| formula | symmetry | case | method | remark | result |
|---|---|---|---|---|---|
| sinoite (disilicon dinitride oxide) | - | defect pair of O on the N site and H in an interstitial position (O_N–H_i), q = +1, S = 1/2, approximately C1 symmetry | PBEsol on HSE06 geometries | this charge is never the stable one | total net spin on hydrogen atoms 0.82 electrons; total net spin on nitrogen atoms 0.10 electrons; total net spin on oxygen atoms 0.07 electrons; total net spin on silicon atoms 0.01 electrons |
| m-hafnium oxide | - | defect pair of H in an interstitial position and H in an interstitial position (H_i–H_i), q = -1, S = 1/2, approximately C_i symmetry | DD-PBE0 on HSE06 geometries | this charge is never the stable one | total net spin on hydrogen atoms 0.42 electrons; total net spin on hafnium atoms 0.37 electrons; total net spin on oxygen atoms 0.21 electrons |
| HfSiO4 | I41/amd | N on O's site next to interstitial H, charge +1, spin 1/2, about C1 symmetry | PBEsol on HSE06 geometries | this charge is never the stable one | total net spin on hydrogen atoms 0.03 electrons; total net spin on hafnium atoms 0.01 electrons; total net spin on nitrogen atoms 0.61 electrons; total net spin on oxygen atoms 0.35 electrons; total net spin on silicon atoms 0.00 electrons |
| beta-silicon nitride | P63/m, #176 | defect pair of P substituting for Si and H in an interstitial position (P_Si–H_i), q = -1, S = 1/2, approximately C1 symmetry | PBEsol on HSE06 geometries | this charge is never the stable one | total net spin on hydrogen atoms 0.00 electrons; total net spin on nitrogen atoms 0.33 electrons; total net spin on phosphorus atoms 0.55 electrons; total net spin on silicon atoms 0.12 electrons |
| alpha-quartz silica | P3221, #154 | defect pair of the O vacancy and H in an interstitial position (V_O–H_i), q = 0, S = 1/2, approximately C1 symmetry | DD-PBE0 on HSE06 geometries | this charge is never the stable one | total net spin on hydrogen atoms 0.00 electrons; total net spin on oxygen atoms 0.35 electrons; total net spin on silicon atoms 0.65 electrons |